Calculated properties

## reaction tmm* → CH2C(CH)CH2* + H* on Mo(111), tmm: trimethylenemethane
r2SCAN+rVV10//rev-vdW-DF2 results
remark: the same calculation in rev-vdW-DF2 missed its lab check
reaction barrier measured from the adsorbed reactant: 0.93 eV

## the reaction SiBrCl3* → SiCl3* + Br* on Si-terminated Mo3Si(110)
RPBE//rev-vdW-DF2 results
remark: an adsorbed state has a lower form, perhaps behind a barrier; DFT didn't follow the whole path; the reactant is unbound in this method, so this means little
reaction barrier measured from the adsorbed reactant: 0.44 eV

## the reaction Al(CH3CH(CH2)CH3)2F* → Al(CH3CH(CH2)CH3)2* + F* on Al-terminated γ-TiAl(110)
r2SCAN+rVV10//rev-vdW-DF2 results
remark: the same calculation in rev-vdW-DF2 missed its lab check; the slab's lower magnetic state isn't used
reaction barrier measured from the adsorbed reactant: 0.70 eV
ETS relative to the gas-phase reactant: -1.23 eV

## the reaction N(CH3)2* → CH3NCH2* + H* on Al/Ir-terminated IrAl(110)
optB88-vdW//rev-vdW-DF2 results
remark: the same calculation in rev-vdW-DF2 missed its lab check
reaction barrier measured from the adsorbed reactant: 0.51 eV

## reaction Al(CH3CH(CH2)CH3)3* → Al(CH3CH(CH2)CH3)2* + CH3CH(CH2)CH3* on Al-terminated Al3Ti(110)
rev-vdW-DF2 results
remark: this method missed its lab check
reaction barrier measured from the adsorbed reactant: 0.05 eV
ETS relative to the gas-phase reactant: -1.07 eV

## the reaction Sc(Cp)* → Sc* + (Cp)* on Sc/Si-terminated ScSi(010) (axes c < a < b)
rev-vdW-DF2 results
remark: this method missed its lab check; the program warned about an electronic state; DFT didn't follow the whole path
reaction barrier measured from the adsorbed reactant: 1.19 eV

## CH3NH* dissociation to CH3N* + H* at the (0001) surface of ruthenium
rev-vdW-DF2 results
remark: this method missed its lab check
reaction barrier measured from the adsorbed reactant: 0.61 eV

## Ta(CH2)_ads → Ta_ads + CH2_ads step on the Al-terminated Al3Ta(110) surface
optB88-vdW//rev-vdW-DF2 results
remark: the same calculation in rev-vdW-DF2 missed its lab check; the saddle has no imaginary mode on a rigid slab
reaction barrier measured from the adsorbed reactant: 1.51 eV

## the reaction CH3NH* → CH3* + NH* on Si-terminated PtSi(011) (axes b < a < c)
RPBE//rev-vdW-DF2 results
reaction barrier measured from the adsorbed reactant: 2.88 eV

## reaction Ta(N(CH3)2)2(NH)* → Ta(HN(CH3)2)(N(CH3)2)N* on N-terminated ε-TaN(10-11)
rev-vdW-DF2 results
remark: this method missed its lab check
reaction barrier measured from the adsorbed reactant: 1.54 eV

## reaction Al(CH3CH(CH2)CH3)I2* → Al(CH3CH(CH2)CH3)I* + I* on Al-terminated θ-CuAl2(001)
r2SCAN+rVV10//rev-vdW-DF2 results
remark: the same calculation in rev-vdW-DF2 missed its lab check
reaction barrier measured from the adsorbed reactant: 0.22 eV
ETS relative to the gas-phase reactant: -1.85 eV

## the reaction AlH* → Al* + H* on Co(0001)
r2SCAN+rVV10//rev-vdW-DF2 results
remark: the same calculation in rev-vdW-DF2 missed its lab check; the saddle is mainly another motion than the bond's breaking
reaction barrier measured from the adsorbed reactant: 0.70 eV

## CH3N(CH3)CH2CH2NCH3(a) → CH3N(CH3)CH2CH2NCH2(a) + H(a) on the Si-terminated (111) face of CoSi2
optB88-vdW//rev-vdW-DF2 results
remark: the same calculation in rev-vdW-DF2 missed its lab check
reaction barrier measured from the adsorbed reactant: 1.32 eV

## reaction Al(dmap)(CH3)2* → Al(CH3)2* + dmap* on Al/Ni-terminated NiAl(110), dmap: 1-dimethylamino-2-propoxide
RPBE//rev-vdW-DF2 results
remark: DFT didn't follow the whole path; the reactant is unbound in this method, so this means little
reaction barrier measured from the adsorbed reactant: 1.08 eV

## the reaction SiH2OCH(CH2N(CH3)2)(CH3)* → SiHOCH(CH2N(CH3)2)(CH3)* + H* on Ni(111)
r2SCAN+rVV10//rev-vdW-DF2 results
remark: the same calculation in rev-vdW-DF2 missed its lab check
reaction barrier measured from the adsorbed reactant: 0.07 eV

## PH_ads → H_ads + P_ads on the (111) surface of iridium
r2SCAN+rVV10//rev-vdW-DF2 results
remark: the same calculation in rev-vdW-DF2 missed its lab check; the saddle is mainly another motion than the bond's breaking
reaction barrier measured from the adsorbed reactant: 0.48 eV

## TiBr4(a) → TiBr3(a) + Br(a) on TiN(100)-N/Ti
RPBE//rev-vdW-DF2 results
reaction barrier measured from the adsorbed reactant: 0.89 eV
ETS relative to the gas-phase reactant: -1.05 eV

## Al(CH3CH(CH2)CH3)2* → Al(CH3CH(CH2)CH3)* + CH3CH(CH2)CH3* on the Al/Co-terminated CoAl(110) surface
RPBE//rev-vdW-DF2 results
reaction barrier measured from the adsorbed reactant: 0.02 eV

## the reaction AlF* → Al* + F* on Rh(211)
optB88-vdW//rev-vdW-DF2 results
remark: the same calculation in rev-vdW-DF2 missed its lab check
reaction barrier measured from the adsorbed reactant: 1.71 eV
ETS relative to the gas-phase reactant: -2.04 eV

## step c-[C(CH2CH3)(SiH3)CHCHCHCH](ad) → c-[C(CH2CH3)(SiH2)CHCHCHCH](ad) + H(ad) on the Si-terminated (011) facet of IrSi (b < a < c)
r2SCAN+rVV10//rev-vdW-DF2 results
remark: the same calculation in rev-vdW-DF2 missed its lab check; a much lower path may exist; it probably has a faster way to split; only an estimate, as no saddle converged
reaction barrier measured from the adsorbed reactant: 1.34 eV
ETS relative to the gas-phase reactant: -0.77 eV

## the reaction iPr-amd* → CH3CH(CH3)NC(CH3)NC(CH3)CH3* + H* on Ni-terminated δ-Ni2Si(100) (axes b < a < c), iPr-amd: N,N'-diisopropylacetamidinate
rev-vdW-DF2 results
remark: this method missed its lab check
reaction barrier measured from the adsorbed reactant: 0.95 eV

## the reaction CH3CH2O* → CH3CHO* + H* on W(110)
rev-vdW-DF2 results
remark: this method missed its lab check
reaction barrier measured from the adsorbed reactant: 0.82 eV

## the reaction CH3NCH2* → CH3NCH* + H* on Al/Rh-terminated RhAl(110)
rev-vdW-DF2 results
remark: this method missed its lab check
reaction barrier measured from the adsorbed reactant: 0.24 eV
ETS relative to the gas-phase reactant: -1.09 eV

## Al(CH3)ClI(a) → Al(CH3)Cl(a) + I(a) on Al3Sc(111)-Al/Sc
optB88-vdW//rev-vdW-DF2 results
remark: the same calculation in rev-vdW-DF2 missed its lab check
reaction barrier measured from the adsorbed reactant: 0.08 eV
ETS relative to the gas-phase reactant: -2.03 eV